Simulation summary

With PBEsol with ACBN0's U's, we obtain for NiMn3O8·4H2O in P-1 a bandgap calculated with ACBN0 of 1.62 eV.